Relaxed structures from a DFT study of interstitial Ga near the interface of amorphous SiO2 on amorphous InGaZnO4 (model 2)

They can include metastable forms and reference structures, such as a clean host or a free molecule. Learned potentials proposed many of the starting structures, and made any amorphous part.

A periodic cell (Ga21In20O150Si35Zn20, charge +1), relaxed in r2SCAN:
246
Lattice="11 0 0 0 11 0 0 0 26.7144" pbc="T T T"
In 8.294 5.325 0.036
O 3.783 9.169 0.001
O 1.447 7.1 0.061
O 6.293 1.181 0.28
Ga 0.331 8.556 0.529
Zn 5.278 10.537 0.526
Zn 10.629 3.161 0.575
O 7.252 3.548 0.559
O 6.899 6.688 0.722
O 9.214 10.645 0.915
Zn 8.058 1.093 0.952
O 6.552 9.14 0.959
Zn 3.01 7.725 1.246
Ga 2.441 10.761 1.184
O 10.017 7.885 1.616
Zn 2.197 2.731 1.703
O 4.121 6.299 1.734
O 9.364 2.287 1.782
O 1.652 9.194 1.809
O 4.102 0.038 1.933
O 0.745 4.112 2.005
O 1.399 1.009 2.087
O 9.014 5.285 2.09
Zn 10.834 6.23 2.339
In 8.441 9.191 2.269
Zn 10.445 0.789 2.568
In 5.874 6.721 2.622
In 7.918 3.467 2.782
O 1.589 6.837 2.917
O 3.425 3.376 2.964
In 2.99 5.353 3.301
O 6.604 2.019 3.453
O 7.568 7.657 3.507
Ga 4.591 10.277 3.534
O 8.966 10.804 3.548
O 6.812 5.109 3.716
Ga 1.684 8.537 3.701
O 3.584 8.749 3.788
O 6.396 10.178 3.835
Ga 8.579 6.002 3.869
Zn 4.761 2.41 3.972
In 0.167 3.642 3.96
O 0.162 1.653 4.343
Zn 1.904 0.847 4.412
O 10.212 6.599 4.423
O 3.86 0.648 4.55
Ga 7.332 0.679 4.534
O 9.196 4.044 4.461
O 4.537 6.318 4.465
O 0.952 9.994 4.621
O 1.626 4.684 5.141
Zn 6.935 8.697 5.202
Zn 10.044 10.992 5.225
Ga 5.773 5.16 5.39
O 4.575 3.677 5.54
Ga 3.777 7.75 5.532
O 1.837 7.765 5.587
O 8.658 1.335 5.698
O 5.094 9.033 6.045
O 8.439 9.552 6.1
Ga 2.823 3.629 6.192
In 0.282 6.331 6.214
O 6.705 6.75 6.165
O 6.219 0.957 6.295
O 2.379 1.819 6.32
In 9.074 3.246 6.481
O 7.057 4.221 6.457
Ga 1.13 9.47 6.494
In 4.339 0.084 6.571
O 0.035 10.963 6.95
O 4.032 6.665 7.07
O 9.576 5.308 7.154
Zn 6.207 2.682 7.342
O 2.734 9.87 7.286
Zn 7.912 0.406 7.371
Ga 7.773 5.795 7.368
Ga 0.909 1.486 7.46
O 10.939 3.041 7.46
O 10.914 8.307 7.477
Zn 5.623 7.737 7.561
Ga 9.094 8.833 7.633
O 2.87 4.12 7.944
O 8.085 2.283 8.183
O 1.107 6.081 8.241
Ga 3.013 5.966 8.411
O 8.229 7.405 8.396
O 4.444 0.625 8.631
Zn 0.095 4.47 8.791
O 8.405 10.129 8.812
Zn 3.368 2.498 8.912
O 1.696 1.424 9.122
O 5.432 3.059 9.053
O 7.216 5.244 9.104
O 5.444 8.747 9.102
In 3.563 9.719 9.218
Ga 0.694 7.818 9.278
O 2.605 7.751 9.578
Ga 8.629 2.7 9.876
O 4.203 5.766 9.853
Ga 8.74 6.17 9.859
Ga 5.68 4.647 9.96
O 0.527 9.579 10.064
Zn 9.85 10.57 10.078
O 9.995 1.504 10.19
O 9.515 4.383 10.197
O 10.351 7.071 10.269
In 7.04 8.937 10.373
In 5.287 1.339 10.491
Ga 0.727 1.982 10.558
O 1.066 3.821 10.821
O 3.697 2.637 10.886
O 7.375 2.145 11.141
O 3.517 10.599 11.102
Ga 3.73 7.086 11.177
O 7.903 7.112 11.219
O 6.113 10.623 11.361
O 8.746 9.735 11.561
Ga 2.757 3.926 11.689
O 5.917 4.739 11.788
In 1.59 10.115 11.778
O 5.333 7.875 11.905
Zn 10.602 4.667 11.952
O 0.941 1.104 12.138
O 3.006 5.69 12.271
In 9.681 7.942 12.29
O 2.731 8.269 12.312
In 7.646 0.392 12.497
Zn 6.936 3.386 12.702
In 6.707 6.407 12.814
In 4.412 9.648 12.813
O 10.809 6.299 12.878
Zn 1.492 7.045 13.211
O 0.322 9.068 13.327
O 6.197 1.838 13.516
O 2.596 3.425 13.455
O 8.106 4.734 13.528
O 10.361 3.447 13.611
O 2.463 10.489 13.838
O 9.022 0.75 13.879
In 0.977 2.096 13.938
O 8.178 7.591 13.857
O 5.641 10.479 14.231
In 3.479 5.072 14.307
O 5.292 6.223 14.445
Si 1.153 9.855 14.519
Si 9.197 4.095 14.573
Si 5.639 0.997 14.798
O 0.192 0.077 15.033
O 2.185 6.502 15.117
Si 9.548 0.004 15.179
O 4.181 1.538 15.268
Si 8.177 8.129 15.382
O 8.969 9.522 15.356
O 8.323 3.048 15.456
O 4.031 8.249 15.636
O 9.887 5.04 15.71
Si 5.307 7.252 15.736
O 1.672 2.478 15.78
O 6.612 8.16 15.826
O 1.438 8.911 15.789
O 6.627 1.17 16.085
Si 2.531 7.77 16.089
Si 3.197 2.41 16.187
O 3.903 3.987 16.2
O 9.219 0.814 16.529
Si 8.012 1.883 16.529
O 8.889 7.254 16.517
Si 9.451 5.847 17.044
O 5.089 6.249 16.99
Si 4.68 4.763 17.46
O 3.21 1.93 17.719
O 2.56 7.527 17.672
O 5.973 3.935 17.86
O 8.317 5.084 17.911
O 8.006 2.451 18.04
O 10.667 6.162 18.062
O 0.735 0.835 18.387
Si 7.448 3.877 18.529
O 3.682 4.829 18.701
Si 2.02 1.786 18.8
O 9.877 9.783 19.044
O 1.416 3.23 19.209
Si 2.555 7.926 19.24
Si 10.802 0.066 19.479
O 2.953 9.463 19.521
Si 10.831 6.553 19.631
O 1.096 7.538 19.805
O 2.82 1.085 20.032
O 7.384 3.959 20.136
O 3.636 7.055 20.053
Si 3.786 5.464 20.194
O 9.561 7.406 20.201
O 9.827 1.052 20.334
Si 9.185 8.979 20.314
O 0.062 5.162 20.452
O 7.567 9.175 20.49
Si 1.22 4.031 20.599
O 0.858 10.502 20.586
Si 2.454 10.602 20.568
O 5.212 5.227 20.847
O 2.594 4.78 21.035
Si 6.535 4.514 21.399
O 5.419 10.26 21.647
O 0.926 2.892 21.703
O 9.7 9.791 21.654
Si 9.398 0.422 21.79
Si 6.997 10.008 21.787
O 7.781 0.445 21.951
O 2.951 10.464 22.089
O 7.38 5.606 22.217
O 6.052 3.291 22.337
Si 4.371 10.691 22.805
O 10.19 1.309 22.893
Si 0.511 2.218 23.088
O 7.11 9.21 23.197
O 4.727 1.197 23.252
O 9.603 4.986 23.423
O 8.937 7.441 23.433
Si 8.293 5.943 23.504
Si 5.312 2.647 23.596
O 1.624 1.338 23.912
O 4.02 3.505 24.143
Si 8.392 8.813 24.101
O 0.4 3.405 24.173
O 4.385 9.827 24.169
O 9.335 10.093 24.24
Si 10.73 4.803 24.534
O 0.836 5.989 24.452
O 2.914 7.677 24.651
O 6.37 2.625 24.837
O 7.535 5.667 24.885
Si 4.1 8.638 25.205
Si 2.037 6.526 25.376
O 5.483 7.822 25.448
Si 1.595 1.5 25.536
Si 3.533 3.825 25.645
O 8.013 8.397 25.65
O 3.057 5.335 25.783
In 10.411 10.437 25.895
O 0.065 1.504 26.117
O 10.182 4.652 26.077
O 2.447 0.305 26.156
O 2.259 2.901 26.164
Si 6.138 2.71 26.438
Si 6.701 7.996 26.492
O 4.689 3.398 26.698

A periodic cell (Ga21In20O150Si35Zn20, charge +1), relaxed in r2SCAN:
246
Lattice="11 0 0 0 11 0 0 0 26.7144" pbc="T T T"
In 0.014 9.147 0.018
O 6.922 1.34 0.137
O 1.281 6.854 0.097
O 3.543 9.077 0.146
Zn 8.911 1.091 0.183
Zn 10.571 3.361 0.52
O 7.19 3.853 0.545
O 6.678 6.849 0.683
O 6.768 9.425 0.822
O 9.704 10.536 0.981
Zn 5.858 0.094 1.053
Ga 2.533 10.566 1.11
Zn 2.764 7.646 1.282
O 9.964 7.788 1.251
Zn 2.202 2.718 1.539
Ga 0.025 6.257 1.581
O 9.43 2.315 1.732
O 3.913 6.21 1.735
O 4.188 0.042 1.842
O 0.808 4.297 1.781
O 1.465 9.172 1.782
O 1.593 0.945 2.031
O 9.213 5.407 1.967
In 8.486 9.171 2.097
Zn 10.586 0.74 2.392
In 7.895 3.414 2.643
In 5.727 6.684 2.568
O 1.275 6.747 2.928
O 3.173 3.214 3.119
In 2.872 5.316 3.336
O 6.579 1.974 3.366
O 7.518 7.673 3.37
Ga 4.497 10.236 3.513
O 6.796 5.106 3.573
Ga 1.481 8.515 3.627
O 8.97 10.626 3.628
Ga 8.605 6.049 3.719
O 3.388 8.772 3.717
O 6.323 10.173 3.732
In 0.138 3.82 3.779
Zn 4.808 2.458 3.965
Zn 2.143 1.392 4.098
O 0.259 1.789 4.09
O 9.184 4.199 4.349
O 4.474 6.338 4.418
Ga 7.293 0.641 4.498
O 3.888 0.669 4.501
O 0.451 9.744 4.615
O 9.883 7.007 4.68
Zn 9.598 8.925 4.678
Zn 10.262 0.485 5.121
O 1.581 4.773 5.138
Zn 6.758 8.632 5.083
Ga 5.789 5.189 5.296
O 4.578 3.725 5.506
O 1.755 7.787 5.539
Ga 3.661 7.763 5.483
O 8.647 1.416 5.601
O 4.983 9.059 5.934
O 6.62 6.769 6.137
O 8.315 9.385 6.067
O 6.231 0.948 6.241
O 2.389 1.914 6.24
Ga 2.818 3.729 6.176
In 0.235 6.343 6.233
In 9.078 3.349 6.42
O 7.061 4.254 6.378
In 4.298 0.124 6.527
Ga 1.041 9.509 6.478
O 0.043 0.086 6.871
O 3.939 6.726 7.039
O 9.523 5.36 7.192
O 2.665 9.913 7.226
Zn 7.934 0.505 7.338
Zn 6.197 2.727 7.276
Ga 7.708 5.833 7.348
Ga 0.952 1.574 7.42
O 10.934 3.102 7.422
Zn 5.533 7.779 7.509
O 10.84 8.373 7.488
Ga 9.005 8.831 7.674
O 2.843 4.178 7.937
O 8.084 2.354 8.116
O 1.061 6.129 8.263
Ga 2.97 6.023 8.409
O 8.112 7.435 8.432
O 4.402 0.653 8.577
O 8.382 10.213 8.734
Zn 0.079 4.495 8.801
Zn 3.367 2.553 8.882
O 5.415 3.072 8.994
O 5.394 8.814 9.036
O 1.698 1.47 9.091
O 7.191 5.22 9.077
In 3.497 9.76 9.169
Ga 0.651 7.85 9.275
O 2.571 7.787 9.57
Ga 8.6 2.731 9.831
O 4.203 5.816 9.815
Ga 8.698 6.164 9.844
Ga 5.644 4.649 9.937
O 0.499 9.617 10.039
Zn 9.806 10.588 10.043
O 9.962 1.525 10.145
O 9.487 4.398 10.199
O 10.286 7.118 10.245
In 5.261 1.344 10.44
In 6.944 8.893 10.379
Ga 0.691 1.999 10.516
O 3.712 2.694 10.85
O 1.033 3.837 10.793
O 7.346 2.155 11.092
Ga 3.708 7.113 11.148
O 3.479 10.633 11.061
O 7.865 7.091 11.216
O 6.071 10.633 11.335
O 8.691 9.726 11.499
Ga 2.724 3.943 11.656
O 5.886 4.739 11.768
In 1.562 10.136 11.754
Zn 10.567 4.673 11.946
O 5.324 7.897 11.859
O 0.903 1.123 12.097
O 2.98 5.71 12.232
In 9.643 7.95 12.263
O 2.721 8.293 12.296
In 7.628 0.402 12.44
Zn 6.911 3.386 12.673
O 10.786 6.314 12.849
In 6.682 6.399 12.806
In 4.389 9.679 12.766
Zn 1.465 7.069 13.177
O 0.302 9.074 13.303
O 2.557 3.441 13.419
O 6.187 1.826 13.481
O 8.071 4.737 13.529
O 10.33 3.465 13.604
O 9.001 0.725 13.836
O 8.157 7.584 13.845
O 2.433 10.514 13.805
In 0.94 2.104 13.898
O 5.603 10.469 14.209
In 3.451 5.088 14.263
O 5.261 6.238 14.419
Si 1.135 9.866 14.492
Si 9.165 4.099 14.573
Si 5.611 0.991 14.759
O 0.168 0.081 15.006
O 2.162 6.517 15.076
Si 9.526 10.99 15.142
O 4.152 1.546 15.211
O 8.963 9.505 15.335
O 8.29 3.028 15.421
Si 8.163 8.117 15.371
O 4.019 8.25 15.639
O 1.634 2.482 15.736
O 9.846 5.022 15.74
Si 5.29 7.248 15.724
O 6.599 8.149 15.822
O 1.431 8.927 15.765
O 6.591 1.154 16.053
Si 3.163 2.414 16.127
O 3.874 3.987 16.143
Si 2.512 7.772 16.06
O 9.188 0.793 16.492
Si 7.981 1.859 16.487
O 8.878 7.251 16.514
O 5.08 6.226 16.965
Si 9.397 5.838 17.069
Si 4.642 4.742 17.419
O 2.525 7.493 17.637
O 3.173 1.936 17.657
O 5.911 3.887 17.843
O 8.226 5.078 17.889
O 7.979 2.426 17.995
O 10.565 6.151 18.145
O 0.741 0.755 18.384
Si 7.396 3.836 18.491
O 3.616 4.809 18.639
Si 2.01 1.75 18.757
O 1.375 3.162 19.226
Si 2.563 7.891 19.203
O 9.865 9.742 19.233
Si 10.841 0.03 19.536
O 2.971 9.43 19.46
Si 10.843 6.519 19.703
O 1.122 7.496 19.799
O 2.876 1.067 19.95
O 3.641 7.014 20.013
O 7.364 3.855 20.099
Si 3.767 5.418 20.139
O 9.887 1.104 20.317
O 9.671 7.394 20.422
O 0.087 5.112 20.492
Si 2.538 10.593 20.51
Si 1.226 3.962 20.623
Si 9.277 8.957 20.573
O 0.94 10.506 20.623
O 5.212 5.167 20.74
O 7.683 9.005 20.934
O 2.613 4.713 21.015
Si 6.49 4.418 21.334
Si 9.351 0.559 21.755
O 0.95 2.834 21.752
O 9.792 9.951 21.813
O 7.73 0.492 21.872
O 3.182 10.48 21.961
O 5.942 3.199 22.246
O 7.341 5.488 22.164
Si 7.22 9.958 22.191
O 5.63 9.789 22.297
O 9.984 1.495 22.91
Si 4.398 10.555 22.989
Si 0.415 2.225 23.133
O 8.841 7.365 23.348
O 4.927 1.03 23.373
O 9.587 4.941 23.367
Si 8.236 5.856 23.445
Si 5.354 2.562 23.582
O 7.82 9.679 23.689
O 1.338 1.161 23.964
O 3.978 3.284 24.128
O 0.439 3.432 24.207
O 3.852 9.859 24.338
O 0.889 5.967 24.369
Si 8.866 8.631 24.354
Si 10.728 4.839 24.474
O 6.469 2.763 24.758
O 7.462 5.594 24.813
O 10.299 9.161 24.813
O 3.077 7.343 24.93
O 5.532 8.23 25.395
Si 3.963 8.637 25.367
Si 2.026 6.247 25.48
Si 1.16 1.203 25.582
Si 3.468 3.419 25.644
O 8.155 8.126 25.762
O 2.798 4.861 25.883
O 10.148 4.849 26.018
O 10.723 1.72 26.127
O 2.331 2.309 26.169
O 1.524 10.756 26.218
Si 6.33 2.802 26.372
Si 6.707 8.188 26.471
O 4.719 3.058 26.652
In 8.249 5.625 26.695

A periodic cell (Ga21In20O150Si35Zn20, charge +3), relaxed in HSE06:
246
Lattice="11 0 0 0 11 0 0 0 26.7144" pbc="T T T"
Zn 8.909 1.086 0.142
O 1.312 6.805 0.101
O 3.587 9.078 0.125
O 6.915 1.318 0.151
Zn 10.543 3.349 0.534
O 7.214 3.813 0.564
O 6.73 6.801 0.686
O 6.761 9.344 0.838
O 9.674 10.496 0.842
Zn 5.806 10.989 0.868
Ga 2.561 10.54 1.126
Zn 2.805 7.627 1.22
O 10.051 7.796 1.267
Zn 2.206 2.677 1.533
Ga 0.07 6.246 1.564
O 4.227 0.024 1.84
O 9.422 2.275 1.759
O 0.766 4.277 1.811
O 3.982 6.247 1.765
O 1.527 9.14 1.795
O 9.238 5.423 1.948
In 8.547 9.139 2.017
O 1.614 0.908 2.087
Zn 10.595 0.626 2.353
In 7.923 3.418 2.64
In 5.798 6.68 2.559
O 1.346 6.726 2.901
O 3.116 3.319 3.064
O 7.553 7.71 3.339
In 2.928 5.376 3.362
O 6.505 2.158 3.461
Ga 4.571 10.289 3.529
O 9.344 10.416 3.48
O 6.878 5.144 3.577
Ga 1.607 8.488 3.631
Ga 8.648 6.059 3.682
O 3.497 8.808 3.742
In 0.178 3.751 3.757
O 6.402 10.325 3.826
Zn 4.679 2.549 3.923
O 0.239 1.766 4.13
Zn 2.069 1.212 4.166
O 9.25 4.173 4.312
O 4.543 6.389 4.396
O 3.904 0.696 4.521
O 9.98 6.951 4.606
Zn 9.78 8.859 4.618
O 0.657 9.743 4.645
Ga 7.024 0.873 4.68
Zn 10.173 0.424 5.085
O 1.545 4.743 5.089
Zn 6.853 8.701 5.088
Ga 5.809 5.227 5.298
O 4.506 3.844 5.42
O 1.843 7.694 5.495
Ga 3.74 7.799 5.506
O 8.581 1.412 5.556
O 5.056 9.108 5.952
O 8.472 9.344 5.981
O 6.661 6.79 6.107
O 2.382 1.927 6.227
Ga 2.793 3.741 6.166
In 0.278 6.361 6.232
O 6.167 1.048 6.367
In 9.084 3.376 6.389
O 7.058 4.26 6.357
Ga 1.076 9.547 6.496
In 4.273 0.146 6.578
O 0.051 0.117 6.814
O 4.007 6.749 7.045
O 9.536 5.381 7.054
O 2.704 9.88 7.235
Ga 7.748 5.862 7.314
Zn 8.005 0.573 7.387
Ga 0.926 1.606 7.398
Zn 6.246 2.811 7.397
O 10.937 3.145 7.36
Zn 5.601 7.803 7.52
O 10.902 8.375 7.451
Ga 9.056 8.837 7.639
O 2.872 4.209 7.907
O 8.132 2.411 8.111
O 1.074 6.117 8.23
Ga 2.998 6.063 8.402
O 8.168 7.431 8.37
O 4.37 0.656 8.613
O 8.47 10.239 8.652
Zn 0.126 4.478 8.836
Zn 3.346 2.589 8.91
O 7.187 5.257 9.028
O 1.666 1.528 9.058
O 5.401 3.096 9.058
O 5.431 8.828 9.051
In 3.53 9.737 9.205
Ga 0.657 7.86 9.28
O 2.566 7.781 9.543
O 4.212 5.841 9.819
Ga 8.689 6.189 9.834
Ga 8.616 2.732 9.863
Ga 5.666 4.697 9.949
O 0.491 9.62 10.041
O 9.97 1.521 10.132
Zn 9.778 10.573 10.074
O 9.484 4.414 10.163
O 10.271 7.138 10.21
In 5.226 1.357 10.483
Ga 0.695 1.979 10.533
In 6.849 8.86 10.516
O 1.02 3.826 10.784
O 3.666 2.669 10.869
O 7.348 2.147 11.091
O 3.454 10.587 11.081
Ga 3.7 7.082 11.19
O 7.841 7.071 11.218
O 6.04 10.659 11.338
O 8.633 9.704 11.487
Ga 2.698 3.925 11.69
O 5.926 4.748 11.76
In 1.537 10.118 11.766
O 5.308 7.899 11.895
Zn 10.547 4.652 11.966
O 0.91 1.114 12.11
O 2.996 5.677 12.25
In 9.617 7.948 12.27
O 2.695 8.263 12.286
In 7.573 0.39 12.476
Zn 6.913 3.377 12.69
O 10.773 6.323 12.793
In 4.316 9.657 12.829
In 6.691 6.37 12.852
Zn 1.44 7.058 13.218
O 0.285 9.06 13.292
O 2.512 3.444 13.44
O 6.159 1.823 13.478
O 10.315 3.444 13.603
O 8.07 4.714 13.554
O 8.974 0.653 13.833
O 8.148 7.573 13.842
O 2.413 10.472 13.804
In 0.918 2.092 13.923
O 5.588 10.475 14.183
In 3.423 5.065 14.307
O 5.24 6.211 14.418
Si 1.109 9.842 14.497
Si 9.161 4.069 14.597
Si 5.59 0.987 14.762
O 0.147 0.061 14.994
O 2.146 6.508 15.078
O 4.134 1.536 15.21
Si 9.505 10.945 15.151
O 8.979 9.45 15.348
O 8.299 2.982 15.424
Si 8.152 8.081 15.383
O 4.004 8.23 15.611
O 1.629 2.45 15.745
Si 5.272 7.226 15.723
O 9.852 4.986 15.751
O 6.582 8.126 15.8
O 1.412 8.901 15.758
O 6.577 1.134 16.041
Si 3.153 2.393 16.147
Si 2.504 7.762 16.066
O 3.855 3.969 16.158
O 9.162 0.746 16.492
Si 7.968 1.822 16.494
O 8.838 7.187 16.51
O 5.051 6.21 16.957
Si 9.402 5.8 17.085
Si 4.643 4.723 17.427
O 2.536 7.492 17.636
O 3.176 1.917 17.671
O 5.931 3.882 17.803
O 8.261 5.022 17.917
O 7.96 2.382 17.999
O 10.572 6.147 18.14
O 0.76 0.741 18.405
Si 7.394 3.798 18.491
O 3.646 4.779 18.665
Si 2.026 1.732 18.782
Si 2.578 7.875 19.207
O 9.888 9.736 19.239
O 1.394 3.138 19.259
O 2.987 9.411 19.467
Si 10.865 0.015 19.554
Si 10.857 6.505 19.699
O 1.141 7.469 19.794
O 2.9 1.045 19.962
O 3.661 6.999 20.006
O 7.327 3.81 20.094
Si 3.775 5.408 20.157
O 9.915 1.087 20.339
O 9.692 7.384 20.418
O 0.09 5.098 20.487
Si 2.56 10.572 20.514
Si 1.234 3.959 20.637
Si 9.299 8.944 20.565
O 0.963 10.49 20.639
O 5.204 5.156 20.791
O 7.707 8.992 20.929
O 2.611 4.72 21.029
Si 6.482 4.382 21.337
Si 9.38 0.533 21.766
O 0.961 2.854 21.794
O 9.809 9.926 21.817
O 7.762 0.472 21.899
O 3.212 10.463 21.963
O 7.361 5.432 22.161
Si 7.258 9.936 22.189
O 5.947 3.167 22.261
O 5.67 9.772 22.303
O 10.017 1.455 22.932
Si 4.432 10.53 22.977
Si 0.429 2.209 23.149
O 8.846 7.316 23.349
O 4.952 0.996 23.412
O 9.586 4.899 23.404
Si 8.238 5.815 23.436
Si 5.367 2.529 23.589
O 7.852 9.64 23.694
O 1.359 1.155 23.999
O 3.99 3.242 24.15
O 0.428 3.391 24.259
Si 8.894 8.585 24.336
O 3.892 9.821 24.326
O 0.907 5.924 24.377
Si 10.737 4.809 24.487
O 6.474 2.748 24.777
O 7.453 5.572 24.806
O 10.342 9.07 24.794
O 3.089 7.317 24.945
Si 3.991 8.606 25.346
O 5.55 8.166 25.403
Si 2.047 6.208 25.47
Si 1.178 1.204 25.604
Si 3.492 3.399 25.657
O 8.19 8.097 25.769
O 2.827 4.838 25.901
O 10.165 4.85 26.044
O 10.754 1.715 26.182
O 2.349 2.301 26.216
O 1.536 10.759 26.258
Si 6.333 2.779 26.381
Si 6.736 8.126 26.454
O 4.733 3.045 26.679
In 8.252 5.566 26.655
In 0.042 9.134 26.689

A periodic cell (Ga21In20O150Si35Zn20, charge +2, net moment 1 μB), relaxed in HSE06:
246
Lattice="11 0 0 0 11 0 0 0 26.7144" pbc="T T T"
O 4.785 3.451 0.02
O 3.979 8.999 0.043
Ga 0.11 8.73 0.291
O 6.347 1.191 0.511
Zn 5.317 10.49 0.524
Zn 10.446 3.2 0.552
O 7.289 3.631 0.553
O 6.69 6.702 0.628
O 6.884 9.301 0.715
O 10.111 10.301 0.827
Zn 2.855 7.722 1.188
O 9.994 7.688 1.317
Ga 2.385 10.748 1.26
Zn 2.154 2.817 1.605
O 9.25 2.179 1.733
O 4.004 6.328 1.732
O 1.508 9.191 1.698
Zn 7.652 0.903 1.928
O 4.089 10.957 1.895
O 0.606 4.102 1.96
O 8.932 5.341 2.009
Zn 10.847 6.115 2.102
In 8.629 9.027 2.089
O 1.488 1.073 2.164
Zn 10.512 0.729 2.35
In 5.789 6.684 2.55
In 7.928 3.558 2.694
O 1.494 6.831 2.845
O 3.328 3.47 2.902
O 8.805 10.81 3.115
In 2.929 5.422 3.327
O 6.56 2.086 3.393
O 7.488 7.713 3.36
Ga 1.541 8.531 3.624
Ga 4.479 10.297 3.566
O 6.78 5.16 3.675
Ga 8.536 6.084 3.784
O 3.432 8.806 3.761
Zn 4.633 2.494 3.882
In 0.131 3.59 3.931
O 6.285 10.339 3.867
O 0.006 1.607 4.25
Zn 1.785 0.852 4.336
O 9.175 4.088 4.387
O 4.484 6.399 4.426
O 10.104 6.731 4.39
O 3.775 0.72 4.511
O 0.781 9.989 4.523
Ga 6.967 0.842 4.743
Zn 9.872 0.002 5.076
O 1.548 4.692 5.075
Zn 6.889 8.759 5.085
Ga 5.714 5.233 5.337
O 4.492 3.763 5.443
O 1.735 7.801 5.512
Ga 3.678 7.83 5.493
O 8.508 1.345 5.614
O 8.451 9.565 5.934
O 5.004 9.128 5.96
Ga 2.759 3.676 6.149
In 0.183 6.4 6.147
O 6.642 6.814 6.103
O 2.292 1.867 6.262
O 6.051 1.079 6.376
In 8.982 3.303 6.386
O 6.983 4.279 6.405
Ga 1.012 9.521 6.418
In 4.157 0.186 6.563
O 10.939 0.029 6.833
O 3.946 6.758 7.025
O 9.495 5.349 7.088
O 2.621 9.899 7.229
O 10.845 3.087 7.322
Ga 7.702 5.865 7.318
Zn 7.919 0.523 7.404
Ga 0.806 1.531 7.394
Zn 6.148 2.813 7.399
O 10.839 8.358 7.422
Zn 5.549 7.831 7.479
Ga 9.018 8.882 7.531
O 2.86 4.181 7.886
O 8.045 2.376 8.131
O 1.027 6.11 8.152
O 8.168 7.458 8.321
Ga 2.942 6.033 8.368
O 4.3 0.671 8.612
Zn 10.921 4.545 8.647
O 8.37 10.18 8.7
Zn 3.257 2.569 8.915
O 7.14 5.31 9.049
O 5.38 8.814 9.043
O 1.571 1.523 9.059
O 5.369 3.1 9.094
Ga 0.615 7.858 9.22
In 3.478 9.728 9.17
O 2.519 7.767 9.513
O 4.156 5.826 9.805
Ga 8.665 6.225 9.808
Ga 8.577 2.737 9.853
Ga 5.629 4.71 9.954
O 0.467 9.611 10.027
Zn 9.77 10.572 10.026
O 9.453 4.423 10.127
O 9.92 1.519 10.152
O 10.268 7.12 10.203
In 6.894 8.927 10.405
In 5.181 1.359 10.465
Ga 0.642 2.006 10.549
O 3.609 2.648 10.874
O 0.993 3.818 10.868
O 7.331 2.175 11.107
O 3.441 10.585 11.056
Ga 3.677 7.091 11.155
O 7.833 7.127 11.193
O 6.041 10.676 11.309
O 8.643 9.734 11.484
Ga 2.674 3.922 11.706
In 1.521 10.132 11.743
O 5.909 4.775 11.769
Zn 10.538 4.675 11.943
O 5.287 7.905 11.867
O 0.882 1.117 12.121
O 2.984 5.685 12.25
In 9.613 7.97 12.247
O 2.674 8.271 12.256
In 7.589 0.418 12.436
Zn 6.911 3.405 12.691
O 10.744 6.336 12.803
In 6.677 6.421 12.814
In 4.325 9.662 12.782
Zn 1.434 7.049 13.17
O 0.277 9.076 13.28
O 6.196 1.834 13.485
O 2.555 3.444 13.472
O 10.322 3.442 13.614
O 8.068 4.719 13.586
O 8.145 7.587 13.839
O 2.415 10.479 13.789
O 8.923 0.603 13.877
In 0.941 2.106 13.931
O 5.57 10.483 14.167
In 3.455 5.089 14.288
O 5.262 6.234 14.422
Si 1.11 9.852 14.477
Si 9.174 4.069 14.607
Si 5.614 0.989 14.75
O 0.149 0.066 14.995
O 2.152 6.516 15.045
O 4.169 1.573 15.191
Si 9.511 10.914 15.172
Si 8.153 8.069 15.386
O 9.045 9.399 15.408
O 8.341 2.981 15.472
O 4.004 8.253 15.587
Si 5.281 7.264 15.711
O 1.412 8.908 15.742
O 1.663 2.445 15.768
O 9.89 4.987 15.756
O 6.581 8.178 15.792
O 6.592 1.123 16.043
Si 2.506 7.768 16.025
Si 3.195 2.417 16.138
O 3.876 4.005 16.176
O 9.169 0.714 16.519
Si 7.984 1.801 16.51
O 8.751 7.119 16.525
O 5.056 6.261 16.961
Si 9.453 5.796 17.092
Si 4.733 4.747 17.404
O 6.081 3.95 17.646
O 2.551 7.465 17.593
O 3.277 1.917 17.658
O 7.971 2.336 18.034
O 8.441 4.96 18.031
O 10.646 6.25 18.091
O 0.868 0.776 18.432
Si 7.453 3.783 18.492
O 3.871 4.723 18.743
Si 2.155 1.746 18.792
Si 2.668 7.877 19.147
O 1.546 3.168 19.249
O 9.992 9.79 19.287
O 3.082 9.419 19.366
Si 0.004 0.041 19.588
Si 10.948 6.54 19.66
O 1.253 7.475 19.795
O 3.788 7.026 19.922
O 3.027 1.038 19.967
O 7.238 3.805 20.083
Si 3.9 5.45 20.192
O 10.108 1.112 20.444
O 0.158 5.109 20.409
O 9.806 7.415 20.422
Si 2.706 10.541 20.474
Si 1.333 4.012 20.604
Si 9.45 8.974 20.613
O 1.112 10.468 20.635
O 2.673 4.818 21.018
O 5.255 5.245 20.988
O 7.871 9.062 21.013
Si 6.584 4.463 21.4
O 1.067 2.905 21.758
Si 9.646 0.525 21.877
O 10.019 9.905 21.884
O 3.385 10.32 21.899
O 8.042 0.514 22.1
O 7.591 5.531 22.054
Si 7.465 9.992 22.292
O 5.882 9.974 22.359
O 6.185 3.324 22.47
Si 4.552 10.655 22.933
O 10.357 1.371 23.067
O 4.801 1.221 23.171
Si 0.713 2.284 23.174
O 9.706 4.778 23.389
Si 8.408 5.757 23.414
O 9.143 7.233 23.435
Si 5.39 2.628 23.661
O 8.052 9.555 23.773
O 1.765 1.324 23.972
O 4.106 3.5 24.207
O 0.67 3.479 24.251
O 4.183 9.98 24.348
O 0.861 6.055 24.358
Si 10.829 4.81 24.524
Si 9.04 8.462 24.452
O 3.179 7.512 24.623
O 7.546 5.475 24.723
O 6.387 2.438 24.939
O 10.364 9.164 25.119
O 5.753 8.088 25.198
Si 4.21 8.623 25.202
Si 2.073 6.54 25.301
Si 1.616 1.391 25.592
In 9.592 0.208 25.716
Si 3.583 3.783 25.702
O 2.875 5.216 25.849
O 8.298 7.882 25.791
O 10.193 4.737 26.039
O 0.091 1.671 26.113
O 2.156 0.03 26.202
O 2.462 2.674 26.252
Si 6.807 8.018 26.407
Si 6.212 2.671 26.535
O 1.409 7.358 26.536
In 8.239 5.427 26.64
